Calculated properties

* cubic LaCu7O12 (Im-3, No. 204), neutral missing O atom, 40-atom host supercell: DFT (PBEsol) average DOS within approximately ±0.4 eV of the Fermi level 0.481 states/eV per atom
* monoclinic CuBSe2 (C2/m, No. 12), As substituting for Se (4-fold site), site fraction 1/16: AM05 average DOS within approximately ±0.4 eV of the Fermi level 0.240 states/eV per atom
* cubic Yb4Os7Ge6 (Im-3m, No. 229), La substituting for Yb, site fraction 1/8: TASK average DOS within approximately ±0.4 eV of the Fermi level 0.726 states/eV per atom
* tetragonal GaGe2Sb (I-42d, No. 122), neutral Sb on the Ga site, 32-atom host supercell: WC average DOS within approximately ±0.4 eV of the Fermi level 0.267 states/eV per atom
* tetragonal Ru2CoAl3 (I4/mmm, No. 139): PBEsol+SOC average DOS within approximately ±0.4 eV of the Fermi level 0.716 states/eV per atom
* tetragonal NbW3Mo2 (P4/mmm, No. 123), neutral missing Mo atom, 24-atom host supercell: SCAN+rVV10 average DOS within approximately ±0.4 eV of the Fermi level 0.546 states/eV per atom
* orthorhombic SrPdAuGa2 (Cmme, No. 67), neutral Au on the Ga site (4-fold site), 30-atom host supercell: DFT (PBEsol) average DOS within approximately ±0.4 eV of the Fermi level 0.495 states/eV per atom
* monoclinic Pd3Te4 (C2/m, No. 12): DFT (r2SCAN) average DOS within approximately ±0.4 eV of the Fermi level 0.492 states/eV per atom, Hill shear modulus 24.88 GPa, VRH Young's modulus 67.52 GPa, νH 0.357, aggregate compressional wave velocity VP 3.663 km s⁻¹, transverse wave speed cT in a polycrystalline solid 1.727 km s⁻¹
* tetragonal Pt9Sn2Bi (P4/mmm, No. 123), neutral Bi on the Pt site (site 4 of 4), 24-atom host supercell: r2SCAN+SOC average DOS within approximately ±0.4 eV of the Fermi level 0.516 states/eV per atom
* tetragonal FeMnAl2 (P4/mmm, No. 123), neutral Al on the Mn site, 32-atom host supercell: DFT (PBEsol) average DOS within approximately ±0.4 eV of the Fermi level 0.839 states/eV per atom, electron spin polarization in an energy window around EF -33.45 %, cell spin magnetic moment 15.47 μ_B, maximum local spin moment 2.387 μ_B
* monoclinic HfTa5C6 (C2/m, No. 12), Sn substituting for Ta (site 3 of 3), site fraction 1/15: OFR2 (remark: doubtful) average DOS within approximately ±0.4 eV of the Fermi level 0.270 states/eV per atom
* orthorhombic La2CuO4 (Cmce, No. 64), Ga substituting for Cu, site fraction 1/4: DFT (PBEsol) average DOS within approximately ±0.4 eV of the Fermi level 0.080 states/eV per atom